DFT results

Formula & Symmetry & Method & d$_{NN}$(Hf–Rh) [Å] & d$_{NN}$(Li–Ge) [Å] & d$_{NN}$(Li–Hf) [Å] & d$_{NN}$(Rh–Ge) [Å] & d$_{NN}$(Li–Zr) [Å] \\
\hline
Li2HfZrRh2Ge2 & P-4m2 & r2SCAN & 2.68 & 2.68 & 2.68 & 2.68 & 2.69 \\